Computed values

formula, system, theory, remark, result
pristine W(110), "reaction Hf(NMe2)4 → C8H23HfN4* + H* (by C-H scission; Hf(NMe2)4 = tetrakis(dimethylamido)hafnium) at a full inhibitor layer of CF3C2H4SH (bound by CF3C2H4SH → C3H4SF3* + ½ H2; 6.1 per nm²), A = 1.48 nm², P = 10 Pa", transition-state theory on optB88-vdW//r2SCAN+rVV10, "not checked against measurements; from a constrained structure, not a true saddle; the final products' energy is unknown; with estimated vibrations", "log10 of the net rate per site in s⁻¹ at 150 °C, ignoring competing reactions -94.4; log10 of the net rate per site in s⁻¹ at 250 °C, ignoring competing reactions -77.7; log10 of the net rate per site in s⁻¹ at 350 °C, ignoring competing reactions -66.2"
H–Si(110) (every top-layer Si singly H-terminated), "reaction Si3H8 → SiH2(SiH3)* + SiH3* (opening one of the surface's Si-Si bonds), A = 1.25 nm², P = 10 Pa", transition-state theory on r2SCAN+rVV10, this method missed its lab check on sticking probabilities; with estimated vibrations, "log10 of the net rate per site in s⁻¹ at 150 °C, ignoring competing reactions -33.6; log10 of the net rate per site in s⁻¹ at 250 °C, ignoring competing reactions -27.3; log10 of the net rate per site in s⁻¹ at 350 °C, ignoring competing reactions -23.0; log10 of the net rate per site in s⁻¹ at 450 °C, ignoring competing reactions -19.9"
pristine Cu(111), "reaction C8H18O3P* → C8H17* + HO3P* at a full inhibitor layer of octylphosphonic acid (bound by OctPO3H2 → PC8H18O3* + ½ H2; 5.4 per nm²), 1.48 nm² periodic slab model", r2SCAN+rVV10, this method missed its lab check on layers' densities and losses; a higher saddle may lie on the way; a surface atom is also pulled from its site; an unconfirmed saddle; other bonds change too, activation energy 2.75 eV
pristine Ru(0001), "reaction TiBr4 → TiBr3* + Br* at a full inhibitor layer of aniline (bound by aniline → C6H6N* + ½ H2; 1.9 per nm²), less one molecule per cell,, A = 1.57 nm², P = 10 Pa", transition-state theory on rev-vdW-DF2//r2SCAN+rVV10, "not checked against measurements; from a constrained structure, not a true saddle; other bonds change too; with estimated vibrations", log10(k_rev/s⁻¹) at 400 °C 9.2
"O-covered TiN(111) (1 ML O in the sites the next N layer would occupy), 1/3 of the O carrying H", "reaction O-H* + Mo(cht)(CO)3 → O-Mo(CO)3(cht·H)* (Mo(cht)(CO)3 = tricarbonyl(cycloheptatriene)molybdenum), A = 0.93 nm², P = 10 Pa", transition-state theory on r2SCAN+rVV10, "this method missed its lab check on sticking probabilities; a higher saddle may lie on the way; a lower path may exist; a structure isn't fully relaxed; crowded by its periodic images; the product can fall back, so it assumes a further step that takes 1 s", "log10 of the net rate per site in s⁻¹ at 150 °C, ignoring competing reactions -8.6; log10 of the net rate per site in s⁻¹ at 250 °C, ignoring competing reactions -9.7; log10 of the net rate per site in s⁻¹ at 350 °C, ignoring competing reactions -10.5; log10 of the net rate per site in s⁻¹ at 450 °C, ignoring competing reactions -11.0"
amorphous InGaZnO4 with 6.9 OH per nm², "MoF6 adsorbed, 1.16 nm² cell, gas at 10 Pa", transition-state theory on r2SCAN+rVV10, "not checked against measurements; a lower, reacted state exists; includes a rearrangement of the surface; one patch of a glass that a learned potential made; the slab has a lower form", "log10 θ_mol,eq (fractional, non-reactive) at 250 °C 0.0"
wurtzite-type CoO(0001) surface with a bridging OH coverage of 5.7 nm⁻² (model of the native oxide of Co), "HfCl4 adsorbed on a full inhibitor layer of butylphosphonic acid (bound by BuPO3H2 → PC4H10O3* + H*; 2.8 per nm²), 1.40 nm² periodic slab model", transition-state theory on r2SCAN+rVV10, not checked against measurements; it binds more strongly between the inhibitors; with estimated vibrations, "Arrhenius activation energy E_a,des for desorption of the intact molecule, T = 250 °C 1.50 eV; log10 of the prefactor of molecular desorption in s⁻¹ at 250 °C 18.4; decadic logarithm of the molecular desorption rate constant in s⁻¹ at 150 °C 0.5; decadic logarithm of the molecular desorption rate constant in s⁻¹ at 250 °C 4.0; decadic logarithm of the molecular desorption rate constant in s⁻¹ at 350 °C 6.3"
θ-TaN(0001) slab with a complete layer of NH sitting where the next N atoms would be, "reaction N-H* + Hf(NMe2)4 → N-Hf(NMe2)3* + HNMe2 (Hf(NMe2)4 = tetrakis(dimethylamido)hafnium), 0.89 nm² periodic slab model", optB88-vdW//r2SCAN+rVV10, not checked against measurements; its electronic state is in doubt, energy of the separated products relative to the separated reactants -0.91 eV; net reaction energy with reactants and products at infinite separation and the surface annealed -1.19 eV
"disordered RuO2 layer on Ru(0001), with 3.8 OH per nm² (a model of ruthenium's native oxide) versus amorphous Si3N4 with 4.3 NH2 and 4.3 NH per nm²", "initial uptake of tris(acetylacetonato)ruthenium with no inhibitor, p_precursor = 10 Pa", transition-state theory on optB88-vdW//r2SCAN+rVV10 (no better than guessing on published processes), "r2SCAN+rVV10 missed its lab check on sticking probabilities; first steps on ideal surfaces, not a film's selectivity; one patch of a glass that a learned potential made; the slab has a lower form; this approach missed its lab check on selectivity; uptake on oxidised Ru may be too low", log₁₀ of the uptake-rate ratio of oxidized Ru to Si3N4 at 250 °C 7.3; log₁₀ of the uptake-rate ratio of oxidized Ru to Si3N4 at 350 °C 6.0
a-Al2O3 with an OH site density of 7.2 sites/nm², "reaction [C2H5O]* + Mo(NtBu)2(NMe2)2 → NMe2* + [C2H5O]Mo(NtBu)2(NMe2) (Mo(NtBu)2(NMe2)2 = bis(tert-butylimido)bis(dimethylamido)molybdenum) at a full inhibitor layer of ethanol (bound by EtOH + OH* → C2H5O* + H2O; 5.4 per nm²), less one molecule per cell,, A = 1.11 nm², P = 10 Pa", transition-state theory on optB88-vdW//r2SCAN+rVV10, "not checked against measurements; from a constrained structure, not a true saddle; one patch of a glass that a learned potential made; the constraint may raise the top; the slab has a lower form; with estimated vibrations", log10 of the reaction probability per surface collision at 250 °C -15.3
a-HfO2 with an OH site density of 6.7 sites/nm², "reaction O-H* + MoO2Cl2 → O-MoO2Cl* + HCl at a full inhibitor layer of 3-hexyne (bound by hexyne + H* → C6H11*; 2.5 per nm²), less one molecule per cell,, A = 1.19 nm², P = 10 Pa", transition-state theory on HSE06-D3(BJ)//r2SCAN+rVV10, "not checked against measurements; from a constrained structure, not a true saddle; one patch of a glass that a learned potential made; with estimated vibrations", "log10 of the net rate per site in s⁻¹ at 250 °C, ignoring competing reactions 4.2; log10 of the net rate per site in s⁻¹ at 400 °C, ignoring competing reactions 4.2; log10 of the net rate per site in s⁻¹ at 550 °C, ignoring competing reactions 4.1"
"OH-terminated disordered RuO2 layer on Ru(0001) at 3.8 OH/nm², modelling native ruthenium oxide", "reaction O-H* + Hf(NMe2)4 → O-Hf(NMe2)3* + HNMe2 (Hf(NMe2)4 = tetrakis(dimethylamido)hafnium) at a full inhibitor layer of pyridine (bound by pyridine → pyridine*; 1.9 per nm²), less one molecule per cell,, 1.57 nm² periodic slab model", rev-vdW-DF2//r2SCAN+rVV10, not checked against measurements; its electronic state is in doubt; one patch of a glass that a learned potential made, "final-state energy with products adsorbed, relative to reactants at infinite separation -2.57 eV; energy of the separated products relative to the separated reactants -2.32 eV"
H-passivated Ge(100)-2×1 with each dimer atom bonded to one H, "bis(ethylcyclopentadienyl)ruthenium adsorbed, 1.28 nm² periodic slab model", HSE06-D3(BJ)//r2SCAN+rVV10, not checked against measurements, molecular adsorption energy (negative if bound) -0.85 eV
"amorphous WO3 with 4.1 OH per nm² (a model of tungsten's native oxide), carrying the product of O-H* + Ru(dmbd)(CO)3 → O-Ru(CO)3(dmbd·H)*", "reaction Ru(CO)3(dmbd·H)* + H2 → RuH(CO)3(dmbd·H)* + H* (with that H on an atom that held the fragment), 1.46 nm² periodic slab model", rev-vdW-DF2//r2SCAN+rVV10, not checked against measurements; an unconfirmed saddle; one patch of a glass that a learned potential made, surface reaction barrier starting from the adsorbed state 1.17 eV; transition-state energy relative to the separated reactants 1.05 eV
bare Mo(110) versus bare amorphous HfO2, "initial uptake of bis(ethylbenzene)molybdenum with no inhibitor, precursor at 10 Pa", transition-state theory on r2SCAN+rVV10 (no better than guessing on published processes), "this method missed its lab check on sticking probabilities; first steps on ideal surfaces, not a film's selectivity; one patch of a glass that a learned potential made; the limits are for a further step that takes 1 s or no time; this approach missed its lab check on selectivity; uptake on Mo(110) may be too high; uptake on bare HfO2 is rough", "lower limit of the log₁₀ uptake-rate ratio, Mo(110) to bare HfO2, at 150 °C 0.0; upper limit of log10 of the uptake rate on Mo(110) over that on bare HfO2 at 150 °C 8.8"
pristine Mo(110), "reaction [C4H11O3Si]H* + MoO2Cl2 → [C4H11O3Si]MoO2Cl* + HCl at a full inhibitor layer of butyltrihydroxysilane (bound by Si(nBu)(OH)3 → SiC4H11O3* + ½ H2; 5.2 per nm²), 1.54 nm² periodic slab model", optB88-vdW//r2SCAN+rVV10, not checked against measurements; the reference layer relaxed to a lower form, energy of the separated products relative to the separated reactants 0.10 eV
"amorphous MoO3 with 4.1 OH per nm² (a model of molybdenum's native oxide), carrying the product of Mo(MeCp)(CO)2(NO) → Mo(MeCp)(CO)(NO)* + CO", "reaction Mo(MeCp)(CO)(NO)* + H2 → MoH(MeCp)(CO)(NO)* + H* (with that H on an atom that held the fragment, with further changes of bonds), 1.46 nm² periodic slab model", HSE06-D3(BJ)//r2SCAN+rVV10, not checked against measurements; a spin crossing wasn't calculated; its electronic state is in doubt; one patch of a glass that a learned potential made; the precursor's own reaction is doubtful, surface reaction barrier starting from the adsorbed state 1.03 eV; transition-state energy relative to the separated reactants 0.92 eV
"amorphous Si3N4 with 4.3 NH2 and 4.3 NH per nm², carrying the product of N-H* + CoCp2 → N-Co(C5H5)* + CpH", "reaction Co(C5H5)* + H2 → CoH* + CpH, 1.16 nm² cell, gas at 10 Pa", transition-state theory on ωB97M-V//r2SCAN+rVV10, not checked against measurements; a bond of the adsorbed molecule is much longer than in the gas; includes a rearrangement of the surface; its edge-sharing tetrahedra may be unusually reactive; one patch of a glass that a learned potential made; the precursor's own reaction is doubtful; the reference surface relaxed to a lower form; the slab has a lower form, "log10 of the net rate per site in s⁻¹ at 150 °C, ignoring competing reactions -10.0; log10 of the net rate per site in s⁻¹ at 250 °C, ignoring competing reactions -6.7; log10 of the net rate per site in s⁻¹ at 350 °C, ignoring competing reactions -4.5; log10 of the net rate per site in s⁻¹ at 450 °C, ignoring competing reactions -3.1"
"methylated amorphous SiO2 (a model of SiOCH), with 2.8 Si-CH3 and 1.4 OH per nm²", "reaction C3H9Si* + HNMe2 → C5H15NSi + H* (HNMe2 = dimethylamine) at a full inhibitor layer of (dimethylamino)trimethylsilane (bound by SiMe3(NMe2) + H* → SiC3H9* + C2H7N; 0.7 per nm²), 1.45 nm² cell", r2SCAN+rVV10, one patch of a glass that a learned potential made; the slab may have a lower form, Bader charge on the reacting O atom in the transition state -1.60 e; Bader charge on the reacting Si atom in the transition state 2.97 e; Bader charge on the reacting N atom in the transition state -1.36 e; Bader charge on the reacting H atom in the transition state 0.52 e
pristine Si–Co–Si trilayer-terminated CoSi2(111), "reaction HfCl4 → HfCl3* + Cl* at a full inhibitor layer of butanethiol (bound by BuSH → C4H9S* + H*; 3.6 per nm²), 1.10 nm² periodic slab model", rev-vdW-DF2//r2SCAN+rVV10, not checked against measurements, "final-state energy with products adsorbed, relative to reactants at infinite separation 0.17 eV"
(2×1)-reconstructed Si0.5Ge0.5(100) with each dimer atom capped by one H, "reaction Si-H* + MoO2Cl2 → Si-(MoO2Cl2·H)*, 1.22 nm² periodic slab model", r2SCAN+rVV10, one random arrangement of the alloy, d_TS(H–Mo) of the bond formed in the reaction 1.87 angstrom; d_TS(O–Si) of the bond formed in the reaction 1.98 angstrom; d_TS(Si–H) of the bond cleaved in the reaction 1.63 angstrom; minimum possible magnitude of the transition state's imaginary frequency 90 cm⁻¹
pristine C54-TiSi2(001), "reaction Ru(PhEt)(Et-chd) → C16H21Ru* + H* (by C-H scission, with further changes of bonds; Ru(PhEt)(Et-chd) = (1-ethyl-1,4-cyclohexadiene)(ethylbenzene)ruthenium), 1.57 nm² periodic slab model", RPBE//r2SCAN+rVV10, not checked against measurements; other bonds change too; the slab has a lower form, "final-state energy with products adsorbed, relative to reactants at infinite separation -0.19 eV"
"hydroxylated rutile SnO2(110), with 4.7 terminal OH and 4.7 bridging OH per nm²", "HfCl4 adsorbed on a full inhibitor layer of (dimethylamino)trimethylsilane (bound by SiMe3(NMe2) + H* → SiC3H9* + C2H7N; 2.3 per nm²), less one molecule per cell,, 1.29 nm² cell", r2SCAN+rVV10, not checked against measurements; sensitive to the slab's thickness, molecular adsorption energy (negative if bound) -1.86 eV
"hydroxylated wurtzite ZnO(0001), with 5.6 bridging OH per nm²", "reaction O-[C3H9Si]* + MoO2Cl2 → O-MoOCl2(O[C3H9Si])* at a full inhibitor layer of (dimethylamino)trimethylsilane (bound by SiMe3(NMe2) + H* → SiC3H9* + C2H7N; 2.8 per nm²), less one molecule per cell,, 1.44 nm² cell, gas at 10 Pa", transition-state theory on r2SCAN+rVV10, not checked against measurements; an unconfirmed saddle; other bonds change too; the polar slab has an unscreened field; with estimated vibrations, log10 of the frequency factor for reaction of the adsorbed molecule in s⁻¹ at 400 °C 13.2; log10(k/s⁻¹) from the adsorbed state at 400 °C -4.1